layered double perovskite La2CuSnO6 / r2SCAN / ω_max 700 cm^-1 / average phonon wavenumber 298 cm^-1 / θD (from mean phonon frequency) 571 K / maximum phonon gap width Δω_max 0 cm^-1 / zero-point vibrational energy (ZPVE) 55.4 meV atom⁻¹ / constant-volume specific heat capacity at 298 K 0.369 J/g·K